Calculated properties

We ran rev-vdW-DF2 on the reaction Mo((CH3)3CN)* → Mo* + (CH3)3CN* on Mo(110) precovered with 10.7 O per nm² (1.12 nm² cell) (remark: this method missed its lab check on clean surfaces' barriers; the layer has a lower arrangement that the search missed; the layer rearranges into a higher form than its reference, and a lower one may exist; no saddle, and the path may rise further) and found that its maximum energy along the proposed path relative to the separately adsorbed products is 0.78 eV.